DFT (r2SCAN) predicts that LiYbAlF6 (space group P-31c) has a mean lattice thermal conductivity with one isotope of each element at 300 K by the Boltzmann equation in r2SCAN of 2.72 W/(m K) and a share of the heat-carrying phonons' scattering that is by four-phonon collisions at 300 K by the Boltzmann equation in r2SCAN of 10 %.
DFT (r2SCAN) predicts that YRhO3 (space group Pnma) has a mean lattice thermal conductivity with one isotope of each element at 300 K by the Boltzmann equation in r2SCAN of 4.94 W/(m K) and a share of the heat-carrying phonons' scattering that is by four-phonon collisions at 300 K by the Boltzmann equation in r2SCAN of 24 %.